HSE06-D3(BJ) on r2SCAN+rVV10 geometries gives parallel-stacked bilayer InSe halfway between the AbbA BccB and AbbA CaaC stackings (at 1 GPa vertical pressure, sites listed from the bottom up, capitals for anions) (remark: not checked against measurements; sensitive to the layer spacing, which this method didn't relax) an energy (enthalpy) relative to AbbA BccB stacking of 40.57 meV per unit cell.